We ran collision theory for hard spheres 5 Å across on the gas-phase oxidative addition of HBr to Rh(Me-amd)(CO) to give RhH(Me-amd)Br(CO) (Me-amd: N,N'-dimethylacetamidinate) (remark: not checked against measurements; no saddle was found, and the real rate may be far lower; may be far slower at low pressure) and found that its log10 of an upper limit on the rate constant (cm³ molecule⁻¹ s⁻¹) at 100 °C in the high-pressure limit is -9.5, its log10 of an upper limit on the rate constant (cm³ molecule⁻¹ s⁻¹) at 200 °C in the high-pressure limit is -9.5, its log10 of an upper limit on the rate constant (cm³ molecule⁻¹ s⁻¹) at 300 °C in the high-pressure limit is -9.4 and its log10 of an upper limit on the rate constant (cm³ molecule⁻¹ s⁻¹) at 400 °C in the high-pressure limit is -9.4.
We ran LAK + Landauer transport on Zn at the hcp Ru Σ7(0001) twist boundary (substituting for Ru, 2.26 solute atoms per nm²) (remark: the same calculation in r2SCAN missed its lab check on pure metals' clean boundaries; the solute changed the boundary's structure; may not be converged) and found that its segregation-induced change in GB specific resistance is 0.229 fΩ m², its area-normalized resistance is 0.862 fΩ m², its mean electron reflection probability is 59.4 % and its area-normalized Landauer conductance is 0.6885 ×10¹⁵ S/m².
When the reaction O-H* + NbCl5 → O-NbCl4* + HCl (first ligand exchange) on hydroxylated monoclinic HfO2(-111), with 2.3 terminal OH and 2.3 bridging OH per nm² (1.31 nm² cell) is calculated with r2SCAN+rVV10 (remark: a surface atom is also pulled from its site; other bonds change too), the ZPE correction to the reaction energy from separated reactants to separated products is -0.14 eV.
When HF-induced splitting of Si(OH)2F-OSi(OH)3 (SiO2 model cluster) at its Si–O bond under aqueous conditions (6 further explicit waters, etchant at 1 mol/L, associative path) is calculated with ωB97M-V/SMD//B3LYP-D4 (remark: this method missed its lab check), the ΔG(separated reactants → product complex) at 25 °C is 12.5 kJ/mol.
We ran rev-vdW-DF2 with spin-orbit coupling on a bilayer of MoSiGeN4 (N-Si-N-Mo-N-Ge-N from the bottom) in AbBcBbA CaAbAaC stacking (sites lettered from the bottom, anions in capitals) (remark: not checked against measurements) and found that its VBM at Γ relative to the vacuum level above is -5.948 eV, its projected weight of the highest-energy valence band state on layer 1 from the bottom is 2 %, its projected weight of the highest-energy valence band state on layer 2 from the bottom is 98 %, its E_C(K) − E_vac,top is -5.266 eV, its layer-resolved CBM weight (layer 1, numbered bottom to top) is 100 % and its layer-resolved CBM weight (layer 2, numbered bottom to top) is 0.00 %.
When W* on Si-terminated tetragonal WSi2(112) with additional Si preadsorbed at a coverage of 12.1 nm⁻² (1.24 nm² cell) is calculated with rev-vdW-DF2 (remark: this method missed its lab check on clean surfaces; the surface itself rearranges; the layer rearranges into a higher form than its reference, and a lower one may exist), the E_form relative to bulk W is 0.10 eV and the change in adsorption energy relative to the clean surface (positive = weaker binding) is -1.35 eV.
When the first transition state in the aqueous cleavage of the Si-Si bond of Si(OH)-Si at a corner of a ten-atom cage cut from silicon and capped with H, as on a (111) face (a cluster model of silicon) by water (helped by NH3) (3 further explicit waters, etchant at 1 mol/L, direct path with no adduct; at this point: Si-O forms, Si-Si breaks and H transfer) is calculated with B3LYP-D4/C-PCM, the Si(central)–Si(leaving) bond length is 2.495 Å, the imaginary frequency magnitude is 729 1/cm, the incipient Si–O bond length is 1.962 Å and the angle between the forming bond and the leaving-group bond is 175 degrees.
When an ordered monolayer of the phosphonic acid C11H23O3P (R-PO(OH)2 → RPO3H* + ½ H2, R = undec-10-enyl) on unfunctionalized NiAl(110) (4.33 molecules per nm², 1 per cell) is calculated with rev-vdW-DF2, the gauche defect count of the molecular tails is 0 per cell, the average number of bonds between adsorbate and surface, N_b is 2 per molecule and the average length of the bonds between the molecule's oxygen and surface aluminum is 1.90 Å.
When the etch step (*O)2SiF2 + Cl2(g) → (*O)SiClF2 + *OCl (Cl2 breaking the Si-O back bond) on α-quartz SiO2(0001) at an F density of 9.7 per nm² (1.44 nm² cell) is calculated with r2SCAN+rVV10, the bond length of the newly formed Si–Cl bond in the product state is 2.02 Å and the bond length of the newly formed O–Cl bond in the product state is 1.69 Å.
When rock salt ZnO with Sn on 4.17% of the cation sites and compensating vacancies on 4.17% of the cation sites (stress-free, one quasi-random Zn44Sn2O48 cell) is calculated with HSE06 on r2SCAN+rVV10 geometries (remark: this method missed its lab check), the calculated band gap (counting any defect levels) is 2.7 eV.
We ran r2SCAN+rVV10 on Tb-doped, O-deficient tetragonal HfO2 (P42/nmc) with Tb on 6.25% of cation sites and compensating vacancies on 1.56% of O sites (stress-free, one quasi-random Hf30Tb2O63 cell) (remark: not checked against measurements) and found that its smallest of the three pseudocubic lattice parameters is 5.068 Å, its b_pc (a_pc ≤ b_pc ≤ c_pc) is 5.078 Å and its longest pseudocubic lattice constant is 5.156 Å.
We ran r²SCAN on grain boundary diffusion of H in bcc Nb along the Σ3(112)[1-10] symmetric tilt boundary (remark: this method missed its lab check) and found that its E_m of interstitial H along [1-10] is 0.16 eV and its E_m of interstitial H along [11-1] is 0.18 eV.
When the aqueous equilibrium [Ni(C10H12N2O8)(H2O)]²⁻ ⇌ [Ni(C10H12N2O8)(OH)]³⁻ + H⁺ (ligand, in any protonation state: ethylenediaminetetraacetate) is calculated with ωB97M-V/C-PCM//B3LYP-D4 with no outer waters and a literature proton hydration energy (remark: the same calculation in ωB97M-V/SMD missed its lab check; a species may have a lower form), the negative base-10 logarithm of the acid dissociation constant at 25 °C is 22.0.
We ran HSE06 on r2SCAN geometries on a Ga atom (bonded to 4 O; 2.71 Å from the defect) at interstitial H (charge -1; as H on metal; nearest metals Ga at 1.6 Å, Zn at 1.7 Å, Zn at 2.7 Å, Ga at 2.7 Å and Ga at 3.2 Å) in a-GaZnO (Ga:Zn = 1:1) (remark: such values missed their lab check; a learned potential made the glass; usually not the lowest form at this charge; includes a lasting rearrangement of the glass) and found that its ⁷¹Ga QCC (C_Q) is -17.2 MHz.
When phosphorus incorporated on the nitrogen sublattice in Al7BN8 (space group Cm, monoclinic) (an ordered alloy, on the 2a site with 1 B + 3 Al neighbours at a mean 1.83 Å) is calculated with DD-RSH-CAM (remark: an unsure finite-size correction), the E(6+/4+) - E_VBM is 1.47 eV and the E_CBM - E(6+/4+) is 4.43 eV.
We ran PBEsol ΔSCF on r2SCAN+rVV10 geometries on a surface Ga atom (bonded to 4 O, and to N of the adsorbate; 1.9 Å below the adsorbate-free surface's top heavy atom) beside the adsorbed product of the step O-Sn(NMe2)3* + H2O → O-Sn(NMe2)2(OH)* + HNMe2 (earlier: Sn(NMe2)4 binds at O-H and loses NMe2 as HNMe2) on β-phase Ga2O3 (010) facet with a hydroxyl layer of 5.8 terminally bound and 5.8 bridge-bonded OH per nm² (coverage 0.73 per nm²) (remark: its lab check passed, but had no case like this; the product may have lower forms) and found that its E_B(Ga 2p3/2) − E_B(substrate Ga 2p3/2) is 0.06 eV.